First-principles data

a substrate-free ZrO2 film 6 cation layers thick, cut parallel to the (001) plane of the antipolar Pbca crystal (indexed on a 10.1 × 5.3 × 5.1 Å cell, bare, doped with 1 Sr for Zr and 1 O vacancy per 53 Å² cell, dopants in the outermost cation layer) was studied in r2SCAN+rVV10 (remark: not checked against measurements), where its solution energy (taking up rock-salt SrO and giving off monoclinic ZrO2) equals -1.169 eV per Sr and its change on doping in the vacuum-level step (face near the dopants minus far face) equals -0.61 eV.